Simulation summary

ordered Mg$_{0.5}$Zn$_{0.5}$S (space group P-4m2) by PBEsol on HSE06 bands + SOC → mean mobility of electrons over crystal directions at 300 K 305.2 cm² V⁻¹ s⁻¹, in-plane (basal) electron mobility at 300 K 307.7 cm² V⁻¹ s⁻¹, 300 K electron mobility along the crystallographic c-axis 300.4 cm² V⁻¹ s⁻¹, μ$_h$ (300 K, directional average) 19.11 cm² V⁻¹ s⁻¹, 300 K ab-plane hole mobility μ$_h$ 19.48 cm² V⁻¹ s⁻¹, 300 K hole mobility along the crystallographic c axis 18.35 cm² V⁻¹ s⁻¹
Al$_6$P$_3$AsSb$_2$ (space group P3m1), +1% [0001] uniaxial strain, lateral dimensions fixed by HSE06 → theoretical band gap E$_g$ 0.82 eV
KRbLi$_2$I$_4$ (space group Amm2) by rSCAN → cell volume per atom 39.1 Å³/atom
MoFe$_3$ (space group I4/mmm) by r2SCAN (remark: doubtful: it relaxed to a cell whose proportions differ from the given one's by over 8%; without LO-TO splitting) → highest Γ-point phonon frequency 312 cm-1
Na$_8$Se$_3$O (space group Pm-3m) by r2SCAN → average electron effective mass 0.29 m₀
La$_4$Pd$_3$O$_8$ (space group I4/mmm), +1.6% biaxial strain parallel to (001), zero out-of-plane strain by TM → DOS within ~0.4 eV of E$_F$ 0.158 states/eV per atom
Co2NiAl (space group P4/mmm) by HSE06 → magnetic moment 0.87 μ_B/atom
BeZnSi2As4 (space group I-4) by r2SCAN → cell parameter a 5.464 Å, c-axis lattice parameter 10.81 Å, calculated density 4.427 g cm⁻³, mean NN distance 2.319 Å
Fe$_2$NiPb (space group F-43m) by r2SCAN+rVV10 → magnetic moment 1.43 μ_B/atom
LaCd2 (space group P6/mmm) by PET-OMAD-S (machine-learned potential) → cell volume per atom 25.2 Å³/atom
BaAu$_2$PbTe$_4$ (space group I222) by rev-vdW-DF2 → heat of formation -0.50 eV per atom
Na$_2$Al$_2$Po$_3$Te (space group Fmm2) by vdW-DF-C09 → heat of formation -0.54 eV per atom
ZnHg2Te3 (space group I212121) by r2SCAN → calculated density 7.927 g cm⁻³, mean NN distance 2.787 Å, cell parameter a 4.449 Å, unit cell dimension b 7.869 Å, c-axis lattice parameter 20.33 Å, average distance d$_{avg}$ from Zn to the 4 nearest atoms 2.718 Å
InGaAlN$_3$ (space group P3m1), uniaxial strain ε = -1% along [0001] by HSE06 → theoretical direct band gap 2.025 eV
Sc$_3$Au$_2$Sn$_3$ (space group P-62m), lattice fixed to that of Sc$_3$Ir$_2$Sn$_3$ by GAM → DOS within ~0.2 eV of E$_F$ 0.526 states/eV per atom
V$_4$WRu (space group Cmmm), biaxially strained by -3% in the (001) plane by PET-MAD-S 1.6 (machine-learned potential) → minimum optical phonon frequency ω$_{min}$ at the Γ point (imaginary modes negative) 162.5 cm-1
YZrN$_2$ (space group C2/m) by PBEsol → cell volume per atom 12.8 Å³/atom
Pd2CuAu (space group P4/mmm) by PET-OMat-S (machine-learned potential) → G$_{Hill}$ 32.97 GPa, VRH-averaged elastic modulus E 92.11 GPa, elastic constant C$_{11}$ 178.5 GPa, elastic constant C$_{12}$ 118.5 GPa, elastic constant C$_{13}$ 147.2 GPa, elastic constant C$_{33}$ 160.1 GPa
LaSbO$_4$ (space group C2/c) by PBEsol → minimum optical phonon frequency ω$_{min}$ at the Γ point (imaginary modes negative) 73.67 cm-1, mean high-frequency relative permittivity 4.522, zero-frequency electronic refractive index (directional average) 2.127
Au$_2$SnSb (space group R-3m) by optB88-vdW → compression modulus 68 GPa
SrLaAg$_2$Si$_2$ (space group P-3m1) by LDA → DOS within ~0.2 eV of E$_F$ 0.529 states/eV per atom
In$_2$SeBr$_4$ (space group I4/mmm) by PBEsol → theoretical direct band gap 1.069 eV
Cd2SiGePAs3 (space group P1), on the lattice of Zn2SiGePAs3 by PBE0 → theoretical direct band gap 2.565 eV
B$_4$P$_2$AsSb (space group P3m1) by r2SCAN (remark: doubtful: the gap is so narrow that the bands may be inverted) → directionally averaged hole effective mass (harmonic mean) 0.305 m₀